Crystal	Symmetry	Theory	Formation energy from the elements [eV/atom]
Cu3InSe6	Cmmm, orthorhombic	r²SCAN	-0.12